Calculated properties

Within DFT-PBEsol, SrVZnF6(11-20) surface [P312, No. 149] (10.8 Å film) is found to have an ionization energy of 3.37 eV.
When Zr5Ge3 (P63/mcm) is measured, a = 7.99 Å. Within DFT-r2SCAN, Zr5Ge3 [P63/mcm, No. 193] is found to have a lattice parameter a of 8.080 Å and a c-axis length of 5.619 Å.
A (010) film of HfAuN (about 10 Å thick (on the ordered crystal's own axes)) was studied in rVV10, where its theoretical VBM–CBM gap equals 0.00 eV.
ZnTa2SO5 [Pm, No. 6] (far pair) was studied in DFT-PBEsol, where its defect–defect interaction energy (negative if attractive) equals -0.283 eV.
ScHf2N3(10-10) surface [P-3m1, No. 164] (5.5 Å film) was studied in DFT-PBEsol, where its surface energy per unit area equals 3.31 J m-2.
Within DFT-PBEsol, TaW3Mo4 [Immm, No. 71] is found to have a bulk modulus of 287 GPa.
Al substituting for Zn in Ni3ZnC [Pm-3m] (1 in 8) was studied in DFT-PBEsol, where its DOS within ~0.4 eV of EF equals 0.673 states/eV per atom.
Within DFT-HSE06, BeZnSn2As4(100) surface [I-4, No. 82] (11.4 Å film) is found to have a nearest-neighbor distance averaged over all atoms of 2.392 Å, an extent of the slab's atomic coordinates along the surface normal of 11.55 Å and a minimum atomic pair distance r_min of 2.238 Å.
Phosphorus replacing sulfur in Ga2SSeTe [Cm, No. 8] (1 in 6) was studied in PET-OMat-S (machine-learned potential), where its substitutional energy equals 1.12 eV.
A neutral beryllium self-interstitial in BeAgVO4 [I-4, No. 82] (35-atom cell) was studied in r2SCAN+D3(BJ)-ATM, where its theoretical largest gap near EF equals 1.210 eV and its theoretical HOMO-LUMO gap equals 0.618 eV.
Within WC, paramontroseite VO2 is found to have a DOS within ~0.4 eV of EF of 0.497 states/eV per atom, a spin polarization near EF of 94.41 % and a largest on-site spin moment of 1.018 Bohr magnetons.
Ca2Nb4IrPt3 [Amm2] was studied in DFT-r2SCAN (remark: doubtful: it relaxed to a cell whose proportions differ from the given one's by over 8%), where its bulk modulus equals 137 GPa.
Within OFR2, a neutral Ne interstitial in Ca2IrPt3Al4 [P-4m2] (30-atom cell, from the pure elements) (remark: doubtful: it includes the strain energy of another functional's geometry) is found to have a defect formation enthalpy ΔHf of 3.23 eV.
Within WC, Sr2Pt3AuGe4 [P-4m2] is found to have a DOS within ~0.4 eV of EF of 0.444 states/eV per atom.
Within DFT-r2SCAN, the (11-20) surface of La2Pt3NiIn2 [P3m1] (4.6 Å film) is found to have a nearest-neighbor distance averaged over all atoms of 2.621 Å, an extent of the slab's atomic coordinates along the surface normal of 2.656 Å and a minimum atomic pair distance r_min of 2.483 Å.
Within DFT-r2SCAN, a neutral hafnium vacancy (site 2 of 3) in Hf6C5 [R-3m, No. 166] (33-atom cell, C-rich) is found to have a defect formation enthalpy ΔHf of 1.62 eV.